Simulation summary

MACE-MPA-0 (machine-learned potential) run on Lu2Ir2O7 [Fd-3m], N substituting for O (next to 4 Lu), 1 in 28 finished: substitution energy = 4.82 eV